First-principles data

Calculations on an O atom (bonded to 3 Ga at 1.85 to 1.89 Å) (the 4th highest in coupling of 4 such) in amorphous Ga-Zn oxide (Ga:Zn = 5:1) (defect-free, quenched sample 8) with HSE06 on r2SCAN geometries (remark: such values missed their lab check; a learned potential made the glass) yield a C_Q (e²qQ/h) of ¹⁷O of 4.33 MHz.
Calculations on an O atom (bonded to 4 Ga; to 3 Ga without the defect; 3.55 Å from the defect) at interstitial H (charge -1; as a hydroxyl; nearest metals Ga at 2.4 Å, Ga at 2.6 Å, Ga at 2.7 Å, Ga at 2.7 Å and Ga at 2.8 Å) in amorphous In-Ga oxide (In:Ga = 1:5) with HSE06 on r2SCAN geometries (remark: such values missed their lab check; a learned potential made the glass; metals trap two of the electrons, and in HSE06 such forms are almost never as stable as charge +1) yield a C_Q (e²qQ/h) of ¹⁷O of -2.76 MHz.
With HSE06 on r2SCAN geometries, we obtain for an O atom (bonded to 2 In and 1 Ga; 3.84 Å from the defect) at interstitial H (charge +1; as a hydroxyl; nearest metals Ga at 2.5 Å, In at 2.7 Å, In at 2.9 Å, Zn at 3.1 Å and Ga at 3.1 Å) in a-In–Ga–Zn–O with cation ratio In:Ga:Zn = 2:3:1 (remark: such values missed their lab check; a learned potential made the glass) a C_Q (e²qQ/h) of ¹⁷O of 5.32 MHz.
Calculations on an O atom (bonded to 1 In and 2 Ga at 1.83 to 2.11 Å) (the lower in coupling of 2 such) in a-In-Ga-O (cation ratio In:Ga = 1:2) (defect-free, quenched sample 7) with HSE06 on r2SCAN geometries (remark: such values missed their lab check; a learned potential made the glass) yield a C_Q (e²qQ/h) of ¹⁷O of 4.99 MHz.
With HSE06 on r2SCAN geometries, we obtain for an O atom (bonded to 3 In and 1 Ga at 2.04 to 2.25 Å) in amorphous In-Ga oxide (In:Ga = 2:1) (defect-free, quenched sample 3) (remark: such values missed their lab check; a learned potential made the glass; the sign means little, as η is near 1) a C_Q (e²qQ/h) of ¹⁷O of 2.26 MHz.